{"formula": "Ce2RuZn4", "sg": "P4/nmm, no. 129", "xc": "DFT-PBE", "total magnetic moment per atom [Bohr magnetons per atom]": 0.00}
{"formula": "Fr3SnBr5", "sg": "P4/mmm, no. 123", "xc": "DFT-HSE06", "calculated band gap [eV]": 1.36}
{"formula": "chromium(III) arsenite", "sg": "P-31c, no. 163", "xc": "r2SCAN+U+rVV10", "total magnetic moment per atom [Bohr magnetons per atom]": 0.00}
{"formula": "PdCuAuZn", "sg": "P4/nmm, no. 129", "xc": "the learned potential PET-MAD, at its own relaxed structure and not DFT's", "mean atomic volume of the MLFF-optimized structure [Å^3/atom]": 14.32, "E_f (MLIP energies, MLIP-relaxed geometries) [eV atom⁻¹]": -0.297, "ML-potential decomposition energy (negative if stable, all structures relaxed with the same potential) [meV/atom]": 28}
{"formula": "Sc2S3-type lutetium(III) selenide", "xc": "DFT-r2SCAN", "total magnetic moment per atom [Bohr magnetons per atom]": 0.00}
{"formula": "TbTaB4", "sg": "P6/mmm", "xc": "DFT-PBE", "K_0 [GPa]": 227}
{"formula": "LaSeBr", "sg": "Pbca, no. 61", "xc": "r2SCAN+rVV10", "volumetric mass density [g/cc]": 5.24, "E_coh [eV atom⁻¹]": 5.11}
{"formula": "K3LaP6", "sg": "R-3c", "xc": "r2SCAN+rVV10", "enthalpy of formation [eV atom⁻¹]": -0.67}